Calculated properties

| Crystal | Space group | System | Theory | Remark | Electron band mass [mₑ] |
|---|---|---|---|---|---|
| Mo2Se3Te | No. 156 | +1% biaxial strain in (0001), no Poisson relaxation | DFT-LDA | - | 0.56 |
| TlLi3H8N4 | I-4 | - | vdW-DF-C09 | - | 1.26 |
| Ge4O16Si2SnZr | No. 8 | uniaxial [001] strain of -0.8% | r2SCAN meta-GGA | - | 0.35 |
| GePbSTe | No. 160 | - | DFT (PBE) | - | 0.15 |
| MoS6Se2W3 | No. 8 | +1.6% [001] uniaxial strain, lateral dimensions fixed | r2SCAN meta-GGA | doubtful | 0.55 |
| Ge3S8Si | No. 5 | - | LAK | - | 0.66 |
| MgCdSnGeO6 | R3 | -1.5% biaxial strain in the (0001) plane | GLLB-SC | - | 0.29 |
| LiNaO4V2 | No. 164 | - | DFT-LDA | - | 1.30 |
| Ge3N8Si3 | No. 174 | +1.5% biaxial strain in (0001), no Poisson relaxation | DFT (PBE) | - | 0.34 |
| AlAs2In6P5 | No. 160 | +3% equibiaxial strain in (0001) | DFT (PBEsol) | doubtful: the gap is so narrow that the bands may be inverted | 0.03 |
| zinc silicon nitride | No. 156 | - | DFT (PBE) | - | 0.22 |
| AsCa4KO3 | No. 187 | -1% equibiaxial strain in (10-10) | DFT (PBEsol) | - | 0.37 |
| niobium oxydiiodide | - | 2D sheet | AM05 | doubtful | 0.29 |
| Al2Ga5O12Sc | No. 146 | - | DFT (PBEsol) | - | 0.31 |
| BiLi2NbO6 | No. 38 | uniaxial [010] strain of +1.5% | LAK | doubtful | 0.66 |
| Ga2GeO7Si | No. 8 | - | r2SCAN meta-GGA | - | 0.35 |
| CdZn3S4 | P3m1 | +2% biaxial strain in the (0001) plane, other dimensions held | DFT (PBEsol) | - | 0.15 |
| C5Si4Sn | No. 160 | +3% equibiaxial strain in (0001) | LAK | - | 0.38 |
| S4Se4Sn3Ti | No. 164 | - | DFT-LDA | doubtful: the gap is so narrow that the bands may be inverted | 0.39 |
| GeN4Sn2 | No. 6 | - | DFT (PBEsol) | - | 0.14 |
| α-O8P2Sr3 | - | +2% [11-20] uniaxial strain, lateral dimensions fixed | DFT (PBEsol) | - | 0.44 |
| HgS4Se2Zn5 | No. 8 | +1% equibiaxial strain in (001) | PBE+D3 | - | 0.13 |
| hexagonal CsMgCl3 | P63/mmc | +1.5% uniaxial strain along [0001], other dimensions held | DFT (PBEsol) | - | 0.38 |
| O8Si3Sn | No. 115 | - | r2SCAN meta-GGA | - | 0.75 |
| GeSi2N4 | Pm | +0.75% biaxial strain in the (100) plane | DFT (PBEsol) | - | 0.39 |
| BaHf2O6Sr | No. 123 | uniaxial [110] strain of -1% | DFT (PBE) | doubtful: the cells may differ in a second way, such as a distortion that only some of them made, so their differences needn't come from the stated change | 0.50 |
| CaCdHg6S8 | No. 111 | - | r2SCAN meta-GGA | - | 0.08 |
| Ga2In3P5 | No. 160 | -1.5% equibiaxial strain in (0001) | DFT (PBEsol) | - | 0.08 |
| Al2As3Ga2P | No. 8 | +2% [100] uniaxial strain, lateral dimensions fixed | DFT (PBE) | - | 0.08 |
| Ga2SeS | P3m1 | -3% biaxial strain in the (0001) plane | optB88-vdW | - | 0.43 |
| Br6GeK2 | No. 225 | - | DFT (PBE) | - | 0.33 |
| CdO4Sn3 | No. 8 | - | rev-vdW-DF2 | - | 0.36 |